Relaxed structures from a DFT study of Al on Zn's site at the threading edge (a-type) dislocation in ZnO (P63mc)

They can include metastable forms and reference structures, such as a clean host or a free molecule. Learned potentials proposed many of the starting structures, and made any amorphous part.

The defect in the dipole's cell (AlO340Zn339, charge +1), relaxed in r2SCAN:
680
Lattice="27.3351 0 0 1.646 28.0585 -0.0001 0 0 10.4225" pbc="T T T"
Zn 4.517 17.712 0.005
Zn 10.791 17.707 0.003
Zn 7.656 17.754 0.007
Zn 2.843 20.48 0.006
Zn 12.448 20.484 0.003
Zn 6.043 20.553 0.026
Zn 9.258 20.555 0.025
Zn 4.291 23.241 0.02
Zn 7.647 23.295 0.033
Zn 10.993 23.26 0.019
Zn 12.742 25.922 -0.001
Zn 5.951 25.982 0.012
Zn 9.342 26.005 0.015
Zn 21.328 19.663 0.174
O 3.355 8.878 1.945
O 11.969 8.851 1.948
O 9.127 9.229 1.936
O 6.189 9.267 1.929
O 1.621 11.698 1.949
O 13.693 11.688 1.948
O 4.569 12.001 1.939
O 10.746 11.974 1.941
O 7.669 12.122 1.946
O 21.319 14.128 1.946
O 24.362 14.244 1.945
O 18.282 14.266 1.945
O 15.287 14.526 1.948
O 27.354 14.521 1.948
O 22.807 17.021 1.939
O 19.833 17.054 1.944
O 25.76 17.338 1.945
O 16.875 17.359 1.947
O 18.571 20.191 1.946
O 24.063 20.163 1.941
O 19.636 0.174 1.981
O 23.018 0.197 1.979
O 16.255 0.252 1.981
O 26.453 0.326 1.979
O 12.827 0.437 1.983
O 2.574 0.507 1.987
O 9.398 0.625 1.994
O 6.004 0.656 1.994
O 17.959 2.921 1.973
O 21.327 2.889 1.973
O 24.711 2.94 1.973
O 14.573 3.033 1.975
O 0.803 3.075 1.975
O 11.143 3.238 1.983
O 4.257 3.284 1.984
O 7.701 3.453 1.998
O 19.665 5.637 1.966
O 22.997 5.639 1.966
O 16.332 5.711 1.966
O 26.349 5.719 1.966
O 2.41 5.887 1.967
O 12.967 5.861 1.968
O 9.527 6.144 1.982
O 5.874 6.195 1.983
O 21.326 8.439 1.957
O 18.145 8.492 1.956
O 24.511 8.49 1.957
O 15.011 8.639 1.954
O 27.652 8.643 1.955
O 19.772 11.305 1.951
O 22.874 11.3 1.952
O 25.946 11.449 1.951
O 16.705 11.458 1.95
O 3.012 14.78 1.952
O 12.296 14.766 1.951
O 6.096 14.926 1.957
O 9.228 14.92 1.956
O 1.435 17.575 1.958
O 13.865 17.574 1.957
O 4.52 17.725 1.97
O 10.79 17.721 1.968
O 7.657 17.767 1.971
O 21.337 19.998 2.004
O 15.555 20.369 1.956
O 27.064 20.354 1.955
O 2.857 20.482 1.972
O 12.437 20.488 1.97
O 6.05 20.564 2
O 9.253 20.566 2
O 21.277 22.736 1.997
O 17.777 22.925 1.981
O 24.786 22.884 1.98
O 14.346 23.132 1.981
O 28.247 23.09 1.98
O 4.314 23.222 2.009
O 10.972 23.244 2.009
O 7.649 23.286 2.011
O 19.593 25.528 1.987
O 22.97 25.504 1.986
O 26.411 25.641 1.982
O 16.158 25.71 1.983
O 2.534 25.823 1.985
O 12.728 25.9 1.99
O 5.965 25.956 2.01
O 9.327 25.982 2.013
Zn 23.052 21.819 2.541
Zn 19.492 21.882 2.548
Zn 16.244 2.139 2.593
Zn 19.636 2.056 2.593
Zn 23.027 2.081 2.593
Zn 26.45 2.214 2.593
Zn 12.818 2.33 2.594
Zn 2.571 2.404 2.595
Zn 9.381 2.533 2.598
Zn 6.013 2.562 2.599
Zn 17.983 4.796 2.591
Zn 21.33 4.764 2.592
Zn 24.688 4.817 2.592
Zn 14.621 4.911 2.59
Zn 0.744 4.954 2.59
Zn 11.199 5.119 2.594
Zn 4.194 5.166 2.595
Zn 7.697 5.368 2.598
Zn 19.721 7.503 2.594
Zn 22.933 7.505 2.594
Zn 16.534 7.57 2.593
Zn 26.128 7.578 2.594
Zn 1.92 7.709 2.591
Zn 13.415 7.691 2.591
Zn 4.929 7.904 2.59
Zn 10.396 7.871 2.591
Zn 18.19 10.346 2.593
Zn 21.321 10.294 2.595
Zn 24.457 10.344 2.594
Zn 15.118 10.494 2.589
Zn 27.538 10.497 2.591
Zn 3.21 10.727 2.583
Zn 12.111 10.703 2.582
Zn 6.15 11.093 2.599
Zn 9.167 11.06 2.601
Zn 19.756 13.148 2.592
Zn 22.878 13.143 2.592
Zn 16.695 13.307 2.586
Zn 25.953 13.297 2.587
Zn 13.704 13.542 2.583
Zn 1.61 13.551 2.585
Zn 4.598 13.837 2.597
Zn 10.714 13.812 2.595
Zn 7.66 13.953 2.605
Zn 21.31 15.954 2.595
Zn 18.246 16.105 2.585
Zn 24.395 16.081 2.584
Zn 15.292 16.379 2.586
Zn 27.35 16.373 2.587
Zn 3.021 16.624 2.599
Zn 12.284 16.61 2.597
Zn 6.099 16.765 2.609
Zn 9.212 16.759 2.607
Zn 22.78 18.836 2.595
Zn 19.867 18.875 2.601
Zn 16.999 19.212 2.586
Zn 25.631 19.188 2.585
Zn 1.323 19.427 2.595
Zn 13.967 19.426 2.593
Zn 4.46 19.573 2.606
Zn 7.651 19.611 2.61
Zn 10.838 19.568 2.604
Zn 16.027 22.189 2.571
Zn 26.548 22.165 2.567
Zn 2.621 22.331 2.594
Zn 12.655 22.338 2.594
Zn 5.988 22.415 2.615
Zn 9.309 22.416 2.615
Zn 21.278 24.621 2.59
Zn 17.838 24.798 2.588
Zn 24.716 24.752 2.587
Zn 14.408 25.008 2.596
Zn 28.172 24.963 2.594
Zn 4.263 25.109 2.601
Zn 11.024 25.129 2.605
Zn 7.651 25.161 2.614
Zn 19.576 27.418 2.594
Zn 22.975 27.393 2.593
Zn 26.406 27.527 2.594
Zn 16.15 27.599 2.594
Zn 2.525 27.713 2.597
Zn 12.725 27.793 2.6
Zn 5.963 27.86 2.599
Zn 9.343 27.884 2.605
Zn 7.647 8.388 2.777
O 4.911 7.902 4.544
O 10.402 7.869 4.549
O 3.218 10.729 4.549
O 6.17 11.046 4.546
O 21.31 15.937 4.549
O 18.229 16.083 4.546
O 24.41 16.062 4.543
O 19.846 18.826 4.543
O 22.789 18.794 4.536
O 19.636 2.068 4.582
O 23.03 2.095 4.581
O 16.24 2.151 4.582
O 26.457 2.23 4.581
O 12.811 2.34 4.586
O 2.58 2.408 4.586
O 6.009 2.548 4.595
O 9.376 2.518 4.595
O 17.984 4.806 4.573
O 21.331 4.776 4.573
O 24.689 4.83 4.573
O 14.62 4.922 4.574
O 0.747 4.967 4.574
O 11.193 5.128 4.583
O 4.202 5.179 4.583
O 7.701 5.321 4.6
O 19.721 7.506 4.562
O 22.932 7.51 4.562
O 16.535 7.57 4.559
O 26.126 7.58 4.559
O 1.914 7.709 4.553
O 13.416 7.689 4.554
O 7.633 8.058 4.609
O 18.185 10.342 4.557
O 21.321 10.292 4.558
O 24.462 10.341 4.558
O 15.109 10.485 4.555
O 27.546 10.491 4.556
O 12.1 10.701 4.551
O 9.141 11.005 4.55
O 19.75 13.14 4.553
O 22.884 13.135 4.553
O 16.678 13.294 4.551
O 25.968 13.286 4.551
O 1.626 13.548 4.555
O 13.686 13.537 4.554
O 4.616 13.823 4.555
O 10.694 13.795 4.556
O 7.659 13.938 4.559
O 15.282 16.373 4.556
O 27.358 16.369 4.556
O 3.037 16.625 4.567
O 12.266 16.61 4.565
O 6.102 16.769 4.572
O 9.206 16.761 4.571
O 17.003 19.207 4.557
O 25.622 19.187 4.555
O 1.332 19.423 4.571
O 13.956 19.421 4.57
O 4.485 19.602 4.584
O 7.651 19.625 4.585
O 10.813 19.596 4.582
O 19.445 21.913 4.59
O 23.111 21.871 4.59
O 15.993 22.196 4.581
O 26.585 22.177 4.579
O 2.671 22.343 4.591
O 12.604 22.348 4.589
O 21.277 24.603 4.603
O 17.827 24.814 4.589
O 24.728 24.775 4.589
O 14.391 25.016 4.589
O 28.189 24.977 4.587
O 4.284 25.105 4.592
O 11.002 25.122 4.595
O 19.574 27.425 4.591
O 22.976 27.401 4.59
O 26.415 27.545 4.586
O 16.141 27.612 4.588
O 2.54 27.724 4.589
O 5.98 27.83 4.595
O 12.71 27.794 4.593
O 9.325 27.852 4.6
O 6.15 22.494 4.663
O 9.145 22.494 4.662
O 7.65 24.999 4.665
Zn 5.93 6.252 5.145
Zn 19.635 0.189 5.202
Zn 23.015 0.215 5.199
Zn 16.257 0.269 5.199
Zn 26.45 0.355 5.2
Zn 2.575 0.537 5.203
Zn 12.83 0.46 5.2
Zn 9.398 0.64 5.206
Zn 6.002 0.679 5.216
Zn 17.959 2.936 5.196
Zn 21.326 2.905 5.197
Zn 24.709 2.96 5.194
Zn 0.804 3.101 5.193
Zn 14.574 3.051 5.193
Zn 4.261 3.319 5.194
Zn 11.141 3.26 5.192
Zn 7.701 3.445 5.198
Zn 19.664 5.643 5.19
Zn 22.997 5.646 5.19
Zn 16.328 5.715 5.184
Zn 26.354 5.727 5.182
Zn 2.429 5.9 5.167
Zn 12.953 5.866 5.17
Zn 9.49 6.176 5.151
Zn 21.326 8.433 5.195
Zn 18.145 8.484 5.193
Zn 24.51 8.483 5.194
Zn 15.014 8.627 5.19
Zn 27.647 8.634 5.192
Zn 11.98 8.845 5.188
Zn 3.339 8.876 5.187
Zn 6.194 9.229 5.199
Zn 9.106 9.179 5.206
Zn 19.768 11.29 5.199
Zn 22.877 11.286 5.2
Zn 16.698 11.441 5.194
Zn 25.952 11.434 5.196
Zn 1.622 11.689 5.191
Zn 13.69 11.676 5.189
Zn 10.732 11.948 5.192
Zn 4.579 11.981 5.192
Zn 7.669 12.105 5.203
Zn 21.318 14.099 5.204
Zn 18.266 14.239 5.196
Zn 24.376 14.22 5.197
Zn 15.278 14.512 5.189
Zn 27.363 14.509 5.19
Zn 12.284 14.75 5.196
Zn 3.022 14.767 5.198
Zn 6.097 14.915 5.207
Zn 9.225 14.907 5.207
Zn 19.811 16.992 5.206
Zn 22.827 16.965 5.203
Zn 25.762 17.334 5.19
Zn 16.871 17.351 5.19
Zn 1.433 17.563 5.206
Zn 13.865 17.559 5.204
Zn 4.518 17.724 5.213
Zn 10.79 17.718 5.211
Zn 7.656 17.754 5.22
Zn 18.583 20.185 5.2
Zn 24.041 20.16 5.198
Zn 15.565 20.363 5.205
Zn 27.051 20.351 5.205
Zn 2.842 20.479 5.225
Zn 6.056 20.541 5.238
Zn 9.246 20.542 5.237
Zn 12.45 20.483 5.222
Zn 21.282 22.697 5.206
Zn 17.777 22.94 5.203
Zn 24.786 22.901 5.204
Zn 14.35 23.144 5.205
Zn 28.242 23.107 5.206
Zn 4.295 23.253 5.23
Al 7.648 23.306 5.238
Zn 10.99 23.27 5.229
Zn 19.598 25.531 5.202
Zn 22.965 25.508 5.202
Zn 16.162 25.728 5.203
Zn 26.407 25.663 5.203
Zn 2.523 25.852 5.21
Zn 12.738 25.92 5.211
Zn 5.931 25.984 5.23
Zn 9.36 26.006 5.233
Zn 21.328 19.66 5.386
O 7.648 23.286 7.033
O 9.127 9.229 7.147
O 6.189 9.267 7.141
O 19.636 0.173 7.192
O 23.019 0.196 7.19
O 16.254 0.252 7.192
O 26.455 0.325 7.19
O 12.826 0.436 7.194
O 2.578 0.503 7.194
O 6.004 0.648 7.209
O 9.394 0.621 7.202
O 17.959 2.92 7.184
O 21.327 2.889 7.184
O 24.712 2.939 7.184
O 14.572 3.033 7.186
O 0.805 3.073 7.186
O 11.141 3.236 7.193
O 4.258 3.282 7.195
O 7.7 3.451 7.21
O 19.665 5.637 7.177
O 22.997 5.639 7.177
O 16.332 5.71 7.177
O 26.35 5.718 7.177
O 2.411 5.886 7.178
O 12.966 5.86 7.179
O 9.527 6.143 7.193
O 5.874 6.194 7.195
O 21.326 8.438 7.168
O 18.145 8.492 7.167
O 24.512 8.489 7.168
O 15.011 8.639 7.165
O 27.652 8.643 7.166
O 3.355 8.878 7.156
O 11.969 8.851 7.159
O 19.772 11.305 7.162
O 22.874 11.3 7.163
O 25.946 11.449 7.162
O 16.705 11.458 7.161
O 1.621 11.699 7.16
O 13.693 11.688 7.159
O 4.569 12.002 7.151
O 10.746 11.974 7.152
O 7.669 12.123 7.157
O 21.319 14.128 7.157
O 24.362 14.245 7.156
O 18.282 14.266 7.157
O 15.287 14.527 7.159
O 27.355 14.522 7.16
O 3.013 14.782 7.162
O 12.295 14.768 7.161
O 6.096 14.927 7.168
O 9.228 14.921 7.167
O 22.807 17.021 7.15
O 19.833 17.054 7.155
O 25.761 17.338 7.156
O 16.874 17.359 7.159
O 1.436 17.577 7.17
O 13.863 17.576 7.169
O 4.522 17.73 7.176
O 10.788 17.726 7.174
O 7.657 17.772 7.183
O 21.337 19.997 7.215
O 18.57 20.19 7.158
O 24.064 20.163 7.152
O 15.552 20.369 7.168
O 27.067 20.354 7.166
O 2.863 20.483 7.187
O 12.43 20.491 7.185
O 6.058 20.559 7.197
O 9.244 20.562 7.195
O 21.277 22.735 7.208
O 17.776 22.925 7.191
O 24.787 22.883 7.191
O 14.342 23.132 7.188
O 28.25 23.09 7.188
O 4.311 23.228 7.197
O 10.974 23.251 7.197
O 19.593 25.527 7.198
O 22.97 25.504 7.197
O 26.413 25.64 7.193
O 16.156 25.709 7.194
O 2.537 25.821 7.196
O 5.958 25.948 7.207
O 12.725 25.897 7.2
O 9.335 25.975 7.21
Zn 16.243 2.139 7.804
Zn 19.636 2.056 7.804
Zn 23.027 2.08 7.804
Zn 26.451 2.213 7.804
Zn 12.817 2.329 7.805
Zn 2.572 2.4 7.807
Zn 9.38 2.529 7.81
Zn 6.013 2.557 7.812
Zn 17.983 4.795 7.802
Zn 21.331 4.764 7.803
Zn 24.688 4.817 7.803
Zn 14.62 4.911 7.801
Zn 0.745 4.953 7.801
Zn 11.199 5.117 7.804
Zn 4.195 5.164 7.806
Zn 7.697 5.366 7.81
Zn 19.721 7.503 7.805
Zn 22.933 7.505 7.805
Zn 16.534 7.57 7.804
Zn 26.128 7.577 7.805
Zn 1.92 7.708 7.802
Zn 13.415 7.69 7.801
Zn 4.93 7.904 7.801
Zn 10.395 7.871 7.802
Zn 18.19 10.346 7.804
Zn 21.321 10.294 7.806
Zn 24.457 10.344 7.805
Zn 15.118 10.494 7.8
Zn 27.538 10.497 7.802
Zn 3.21 10.727 7.793
Zn 12.111 10.703 7.793
Zn 6.15 11.093 7.809
Zn 9.167 11.06 7.812
Zn 19.755 13.148 7.803
Zn 22.878 13.143 7.803
Zn 16.694 13.308 7.797
Zn 25.953 13.297 7.798
Zn 13.703 13.543 7.794
Zn 1.611 13.552 7.796
Zn 4.598 13.838 7.808
Zn 10.714 13.812 7.806
Zn 7.66 13.954 7.816
Zn 21.31 15.954 7.806
Zn 18.245 16.106 7.797
Zn 24.396 16.081 7.796
Zn 15.29 16.38 7.798
Zn 27.351 16.374 7.798
Zn 3.024 16.627 7.81
Zn 12.281 16.613 7.807
Zn 6.098 16.767 7.819
Zn 9.212 16.761 7.818
Zn 22.78 18.836 7.807
Zn 19.867 18.875 7.813
Zn 16.998 19.212 7.798
Zn 25.633 19.188 7.796
Zn 1.326 19.428 7.809
Zn 13.964 19.427 7.807
Zn 4.467 19.574 7.828
Zn 7.651 19.61 7.843
Zn 10.831 19.57 7.825
Zn 23.052 21.819 7.751
Zn 19.491 21.882 7.758
Zn 16.025 22.19 7.782
Zn 26.55 22.166 7.778
Zn 2.624 22.334 7.812
Zn 12.65 22.342 7.812
Zn 5.973 22.406 7.829
Zn 9.32 22.409 7.829
Zn 21.278 24.621 7.801
Zn 17.837 24.798 7.799
Zn 24.716 24.752 7.799
Zn 14.407 25.007 7.807
Zn 28.173 24.962 7.805
Zn 4.261 25.105 7.832
Zn 11.026 25.125 7.835
Zn 7.651 25.167 7.831
Zn 19.576 27.418 7.805
Zn 22.975 27.393 7.804
Zn 26.406 27.526 7.805
Zn 16.149 27.599 7.805
Zn 2.527 27.712 7.808
Zn 12.723 27.792 7.811
Zn 5.962 27.851 7.822
Zn 9.344 27.875 7.827
Zn 7.647 8.388 7.988
O 22.788 18.794 9.747
O 19.636 2.068 9.793
O 23.029 2.096 9.792
O 16.241 2.152 9.793
O 26.455 2.232 9.792
O 12.813 2.342 9.797
O 2.575 2.414 9.797
O 9.38 2.524 9.805
O 6.009 2.551 9.806
O 17.984 4.806 9.784
O 21.331 4.777 9.784
O 24.688 4.832 9.784
O 14.621 4.923 9.785
O 0.745 4.969 9.784
O 11.194 5.13 9.794
O 4.201 5.179 9.794
O 7.702 5.322 9.812
O 19.721 7.507 9.773
O 22.932 7.511 9.773
O 16.536 7.571 9.77
O 26.125 7.581 9.77
O 1.914 7.709 9.764
O 13.417 7.689 9.765
O 4.911 7.901 9.755
O 10.403 7.868 9.76
O 7.633 8.058 9.821
O 18.185 10.342 9.768
O 21.321 10.292 9.769
O 24.462 10.341 9.769
O 15.109 10.485 9.766
O 27.546 10.49 9.767
O 3.217 10.729 9.76
O 12.1 10.701 9.762
O 6.17 11.045 9.757
O 9.141 11.004 9.761
O 19.75 13.14 9.764
O 22.883 13.136 9.764
O 16.679 13.294 9.762
O 25.968 13.286 9.763
O 1.625 13.546 9.766
O 13.687 13.535 9.765
O 4.616 13.821 9.766
O 10.694 13.793 9.767
O 7.659 13.935 9.77
O 21.31 15.938 9.76
O 18.23 16.084 9.757
O 24.409 16.062 9.755
O 15.282 16.372 9.768
O 27.357 16.368 9.768
O 3.034 16.618 9.776
O 12.269 16.603 9.775
O 6.103 16.764 9.782
O 9.205 16.756 9.781
O 19.846 18.827 9.754
O 17.004 19.207 9.769
O 25.621 19.187 9.766
O 1.328 19.421 9.783
O 13.959 19.419 9.782
O 4.474 19.578 9.8
O 7.651 19.626 9.812
O 10.822 19.572 9.797
O 19.447 21.913 9.801
O 23.109 21.87 9.801
O 16.001 22.195 9.791
O 26.577 22.176 9.79
O 2.645 22.344 9.805
O 12.63 22.349 9.803
O 5.998 22.425 9.798
O 9.296 22.426 9.798
O 21.277 24.603 9.814
O 17.829 24.815 9.801
O 24.726 24.775 9.8
O 14.397 25.019 9.8
O 28.184 24.981 9.798
O 4.278 25.111 9.819
O 11.009 25.129 9.821
O 7.652 25.15 9.802
O 19.574 27.425 9.802
O 22.976 27.402 9.801
O 26.413 27.547 9.797
O 16.143 27.614 9.799
O 2.534 27.728 9.799
O 12.716 27.798 9.804
O 5.965 27.85 9.811
O 9.339 27.872 9.815
Zn 19.635 0.189 10.413
Zn 23.014 0.216 10.41
Zn 16.259 0.27 10.41
Zn 26.447 0.356 10.411
Zn 2.568 0.54 10.416
Zn 12.833 0.462 10.412
Zn 9.405 0.644 10.418
Zn 6.002 0.676 10.42
Zn 17.96 2.936 10.407
Zn 21.326 2.906 10.408
Zn 24.708 2.961 10.405
Zn 0.801 3.103 10.404
Zn 14.575 3.053 10.404
Zn 4.26 3.317 10.404
Zn 11.143 3.262 10.404
Zn 7.702 3.444 10.408
Zn 19.664 5.643 10.401
Zn 22.997 5.647 10.401
Zn 16.329 5.716 10.395
Zn 26.353 5.728 10.394
Zn 2.429 5.899 10.377
Zn 12.954 5.867 10.382
Zn 9.49 6.176 10.362
Zn 5.929 6.251 10.355
Zn 21.326 8.434 10.406
Zn 18.146 8.484 10.404
Zn 24.51 8.483 10.405
Zn 15.015 8.627 10.401
Zn 27.647 8.633 10.403
Zn 11.98 8.844 10.399
Zn 3.339 8.876 10.398
Zn 6.194 9.228 10.411
Zn 9.107 9.178 10.417
Zn 19.769 11.29 10.41
Zn 22.877 11.286 10.411
Zn 16.698 11.441 10.405
Zn 25.952 11.434 10.407
Zn 1.622 11.688 10.402
Zn 13.69 11.675 10.4
Zn 10.732 11.947 10.403
Zn 4.579 11.979 10.403
Zn 7.669 12.103 10.415
Zn 21.318 14.1 10.415
Zn 18.266 14.239 10.407
Zn 24.376 14.22 10.408
Zn 15.278 14.512 10.4
Zn 27.363 14.509 10.401
Zn 12.285 14.746 10.408
Zn 3.021 14.763 10.409
Zn 6.098 14.912 10.418
Zn 9.225 14.904 10.418
Zn 19.811 16.992 10.417
Zn 22.827 16.965 10.415
Zn 25.762 17.334 10.401
Zn 16.871 17.351 10.401
Zn 1.434 17.562 10.416
Zn 13.864 17.559 10.414
Zn 18.583 20.185 10.411
Zn 24.041 20.16 10.409
Zn 15.565 20.364 10.415
Zn 27.05 20.352 10.415
Zn 21.282 22.697 10.417
Zn 17.781 22.94 10.414
Zn 24.783 22.901 10.415
Zn 14.36 23.146 10.418
Zn 28.232 23.109 10.419
Zn 19.599 25.531 10.414
Zn 22.964 25.509 10.413
Zn 16.165 25.73 10.414
Zn 26.404 25.665 10.414
Zn 2.521 25.853 10.42
